Computed values

- oxygen vacancy near the a-HfO$_{2}$/a-Al$_{2}$O$_{3}$ interface, 0.9 Å deep in the a-Al$_{2}$O$_{3}$ layer measured from interface 1, bonded to 2 Al and 1 Hf: DFT-HSE06 (remark: one site in one model; a lower structure may be missing; this method missed its lab check) Fermi level above the amorphous HfO$_{2}$ VBM at which charge states +2 and 0 have equal formation energy 3.66 eV, thermodynamic transition level (+2/0), energy below the conduction band minimum of amorphous HfO$_{2}$ 1.89 eV, Fermi level above the amorphous Al$_{2}$O$_{3}$ VBM at which charge states +2 and 0 have equal formation energy 3.78 eV, thermodynamic transition level (+2/0), energy below the conduction band minimum of amorphous Al$_{2}$O$_{3}$ 1.66 eV
- an O vacancy with added N near the interface of amorphous HfO2 on amorphous SiO2 (model 2), 1.0 Å into the amorphous HfO2 from interface 1: TASK (remark: one site in one model; a metastable level in HSE06; includes a wider rearrangement of the stack; the same calculation in HSE06 missed its lab check) Fermi level above the amorphous HfO$_{2}$ VBM at which charge states +3 and +2 have equal formation energy 1.45 eV
- interstitial O near the a-HfO$_{2}$/a-In$_{3}$GaZn$_{2}$O$_{8}$ interface, a-HfO$_{2}$, 1.0 Å from interface 1, neighbours 2 Hf + 1 O + 1 Zn at q = +2, 1 Hf + 1 In + 1 Zn at q = -2: DFT-HSE06 (remark: one site in one model; a metastable level; this method missed its lab check) Fermi level above the amorphous HfO$_{2}$ VBM at which charge states -1 and -2 have equal formation energy 1.64 eV, thermodynamic transition level (-1/-2), energy below the conduction band minimum of amorphous HfO$_{2}$ 3.91 eV